Computed values

MgSiO3 in non-crystalline form, one N2 molecule, at one cell's lowest site, centred 2.6 Å from the nearest atom of the undisturbed glass, closest contact N to Mg 2.19 Å / PBE0-D3(BJ) on r2SCAN+rVV10 geometries (remark: not checked against measurements; a learned potential made the glass; bonds of the glass change) / incorporation energy relative to the isolated gas species (negative if bound): 0.31 eV
titanium diboride (TiB2) (P6/mmm), Ca substituting for Ti (CaTi) / RPBE on r2SCAN geometries (remark: not checked against measurements; may not be converged with the cell's size) / dissolution energy of Ca with elemental bulk Ca and Ti as reference states: 4.07 eV
hafnium diboride (HfB2) (P6/mmm), Li at an interstitial site (Li_i) / PBEsol on r2SCAN geometries (remark: not checked against measurements; may not be converged with the cell's size) / Li defect formation energy (reference: elemental bulk Li): 6.62 eV
MgAl2O4 in non-crystalline form, one H2 molecule, at one cell's lowest site, centred 2.37 Å from the nearest atom of the undisturbed glass, closest contact H to O 2.31 Å / PBE0-D3(BJ) on r2SCAN+rVV10 geometries (remark: not checked against measurements; a learned potential made the glass) / incorporation energy relative to the isolated gas species (negative if bound): 0.22 eV
rhodium monosilicide (RhSi) (Pnma), Y substituting for Rh (YRh), rich limits set by the pure elements or spontaneous vacancies, ignoring other compounds / r²SCAN (remark: not checked against measurements; may not be converged with the cell's size) / solution energy of Y under Rh-rich conditions, relative to bulk Y: 2.77 eV / solution energy of Y under Si-rich conditions, relative to bulk Y: 1.08 eV
iridium(IV) oxide (IrO2) (P4_2/mnm), N at a vacancy trap on the O sublattice, N next to 3 Ir and 1 O, including the vacancy's formation, N taken from NH3 with release of H2, removed O referred to the pure element / RPBE on rescaled r2SCAN geometries (remark: not checked against measurements) / solution energy without ZPE correction: 2.60 eV / zero-point-corrected dissolution energy (zero-point term from r²SCAN): 2.22 eV
Al3Ni2 (P-3m1), Ru substituting for Ni (RuNi), rich limits set by the pure elements or spontaneous vacancies, ignoring other compounds / r²SCAN (remark: not checked against measurements) / solution energy of Ru under Ni-rich conditions, relative to bulk Ru: 0.50 eV / solution energy of Ru under Al-rich conditions, relative to bulk Ru: -1.10 eV
trimolybdenum silicide (Mo3Si) (Pm-3n), Fe at an interstitial site (Fe_i) / r²SCAN (remark: not checked against measurements) / Fe defect formation energy (reference: elemental bulk Fe): 5.28 eV
interstitially incorporated Rh in amorphous Si2N2O, charge +2, Fermi level at mid-gap, mean over cells' lowest sites / r²SCAN (remark: not checked against measurements; a learned potential made the glass; the guest binds to a flaw of the glass in some cells) / formation energy in the Rh-rich limit (bulk Rh reference): 4.89 eV / incorporation energy relative to an isolated Rh atom: -0.52 eV
silicon-rich hydrogenated amorphous silicon nitride (SiN:H) with 13% H (modelled as Si52N56H16), one NH3 molecule, at one cell's lowest site, centred 1.14 Å from the nearest atom of the undisturbed glass, closest contact H to N 1.72 Å / r2SCAN on r2SCAN+rVV10 geometries (remark: not checked against measurements; the glass is a bond-switching model; bonds of the glass change; for the intact gas, which may also react with the glass) / incorporation energy relative to the isolated gas species (negative if bound): 2.12 eV
CoSi (P213), interstitial He, most stable site, He taken from He gas / PBEsol on rescaled r2SCAN geometries (remark: not checked against measurements) / solution energy without ZPE correction: 5.69 eV / zero-point-corrected dissolution energy (zero-point term from r²SCAN): 5.81 eV
titanium disilicide (TiSi2) (Cmcm), Al substituting for Si (AlSi), the lowest of the inequivalent sites / optB86b-vdW on r2SCAN geometries (remark: not checked against measurements) / dissolution energy of Al with elemental bulk Al and Si as reference states: -0.06 eV
Co (Fm-3m), P trapped at a vacancy, ferromagnetic, P next to 12 Co, including the vacancy's formation, P taken from PH3 with release of H2 / r2SCAN on rescaled RPBE geometries (remark: not checked against measurements; this functional tends to overestimate metals' moments) / solution energy without ZPE correction: -0.10 eV / energy of solution E_sol corrected for zero-point vibrations using RPBE frequencies: -0.31 eV
AlIr (Pm-3m), Sb substituting for Al (SbAl) / PBEsol on r2SCAN geometries (remark: not checked against measurements; may not be converged with the cell's size) / dissolution energy of Sb with elemental bulk Sb and Al as reference states: 4.44 eV
W2C (P-31m), Os on W's site, rich limits set by the pure elements or spontaneous vacancies, ignoring other compounds / r²SCAN (remark: not checked against measurements) / solution energy of Os under W-rich conditions, relative to bulk Os: 1.12 eV / solution energy of Os under C-rich conditions, relative to bulk Os: 1.08 eV
divanadium nitride (V2N) (P-31m), Ge substituting for vanadium (Ge_V), rich limits set by the pure elements or spontaneous vacancies, ignoring other compounds / r²SCAN (remark: not checked against measurements) / solution energy of Ge under V-rich conditions, relative to bulk Ge: 3.69 eV / solution energy of Ge under N-rich conditions, relative to bulk Ge: 2.05 eV
amorphous GeO2, one Ar atom, at one cell's lowest site, centred 3.38 Å from the nearest atom of the undisturbed glass, closest contact Ar to O 3.39 Å / r2SCAN on r2SCAN+rVV10 geometries (remark: not checked against measurements; a learned potential made the glass) / incorporation energy relative to the isolated gas species (negative if bound): -0.08 eV
zirconium(IV) carbide (ZrC) (Fm-3m), Cr substituting for Zr (CrZr) / PBEsol on r2SCAN geometries (remark: not checked against measurements) / dissolution energy of Cr with elemental bulk Cr and Zr as reference states: 3.61 eV
atomic Y incorporated interstitially in silicon-rich a-SiN:H ([H] = 13 at.%), charge +3, Fermi level at mid-gap, mean over cells' lowest sites / r²SCAN (remark: not checked against measurements; the glass is a bond-switching model) / formation energy in the Y-rich limit (bulk Y reference): 1.23 eV / incorporation energy relative to an isolated Y atom: -2.88 eV
PtAl2 (Fm-3m), P trapped at a vacancy of Pt, P next to 8 Al, including the vacancy's formation, P taken from P2 gas, removed Pt referred to the pure element / RPBE on rescaled r2SCAN geometries (remark: not checked against measurements) / solution energy without ZPE correction: 0.57 eV / zero-point-corrected dissolution energy (zero-point term from r²SCAN): 0.59 eV
GeSe2 in non-crystalline form, one Ne atom, at one cell's lowest site, centred 3.64 Å from the nearest atom of the undisturbed glass, closest contact Ne to Se 3.65 Å / r2SCAN+rVV10 (remark: not checked against measurements; a learned potential made the glass) / incorporation energy relative to the isolated gas species (negative if bound): -0.12 eV / change in zero-point energy on dissolution: 0.01 eV
molybdenum hemicarbide (Mo2C) (Pbcn), Nb substituting for Mo (NbMo), rich limits set by the pure elements or spontaneous vacancies, ignoring other compounds / RPBE on r2SCAN geometries (remark: not checked against measurements) / solution energy of Nb under Mo-rich conditions, relative to bulk Nb: -0.69 eV / solution energy of Nb under C-rich conditions, relative to bulk Nb: -0.97 eV
interstitially incorporated Pt in amorphous InGaZnO4, charge +3, Fermi level at mid-gap, mean over cells' lowest sites / r2SCAN+rVV10 on r2SCAN geometries (remark: not checked against measurements; a learned potential made the glass) / formation energy in the Pt-rich limit (bulk Pt reference): 0.76 eV / incorporation energy relative to an isolated Pt atom: -5.35 eV
dinickel silicide (Ni2Si) (Pnma), La substituting for Ni (LaNi), the lowest of the inequivalent sites / PBEsol on r2SCAN geometries (remark: not checked against measurements) / dissolution energy of La with elemental bulk La and Ni as reference states: 4.40 eV
pentatitanium trisilicide (Ti5Si3) (P6_3/mcm), S at a vacancy trap on the Ti sublattice, the lowest of the inequivalent Ti sites, S next to 5 Ti, including the vacancy's formation, S taken from H2S with release of H2, removed Ti referred to the pure element / RPBE on rescaled r2SCAN geometries (remark: not checked against measurements; a site further from the vacancy may bind it more) / solution energy without ZPE correction: 0.76 eV / zero-point-corrected dissolution energy (zero-point term from r²SCAN): 0.69 eV
iridium monosilicide (IrSi) (Pnma), Y substituting for Si (YSi), rich limits set by the pure elements or spontaneous vacancies, ignoring other compounds / RPBE on r2SCAN geometries (remark: not checked against measurements) / solution energy of Y under Ir-rich conditions, relative to bulk Y: 0.32 eV / solution energy of Y under Si-rich conditions, relative to bulk Y: 1.65 eV
tantalum(III) nitride (TaN) (P-62m), Zr substituting for Ta (ZrTa), the lowest of the inequivalent sites / r²SCAN (remark: not checked against measurements; may not be converged with the cell's size) / dissolution energy of Zr with elemental bulk Zr and Ta as reference states: -1.45 eV
tantalum disilicide (TaSi2) (P6_222), B at a vacancy trap on the Ta sublattice, B next to 4 Si, including the vacancy's formation, B taken from α-rhombohedral B, removed Ta referred to the pure element / r2SCAN+rVV10 on rescaled r2SCAN geometries (remark: not checked against measurements) / solution energy without ZPE correction: 4.37 eV
nickel monosilicide (NiSi) (Pnma), P at an interstitial site (P_i), most stable site, P taken from P2 gas / PBEsol on rescaled r2SCAN geometries (remark: not checked against measurements; the lowest interstitial has a host atom off its site, which may take a high barrier to reach; in the undisturbed crystal it would dissolve less, bind to vacancies much more strongly and perhaps move faster) / solution energy without ZPE correction: 1.46 eV / zero-point-corrected dissolution energy (zero-point term from r²SCAN): 1.50 eV
Nb2N (P-31m), Rh on N's site, the lowest of the inequivalent sites / PBEsol on r2SCAN geometries (remark: not checked against measurements) / E_sol(Rh) vs. bulk Rh and N2: 6.82 eV
ditantalum carbide (Ta2C) (P-3m1), Be at an interstitial site (Be_i) / RPBE on r2SCAN geometries (remark: not checked against measurements) / Be defect formation energy (reference: elemental bulk Be): 1.71 eV
Sb interstitial in a-SiBCN with 8% H, charge -1, Fermi level at mid-gap, mean over cells' lowest sites / r²SCAN (remark: not checked against measurements; the glass is a bond-switching model; the guest binds to a flaw of the glass in some cells; the glass settled further in some cells; charge or spin leaves the guest in some cells; an electronic state is unsure) / formation energy in the Sb-rich limit (bulk Sb reference): 1.46 eV / incorporation energy relative to an isolated Sb atom: -1.08 eV